PBEsol run on CdLi₂SiS₂Se₂ (space group Pm, no. 6) finished: atomic volume = 21.9 Å^3/atom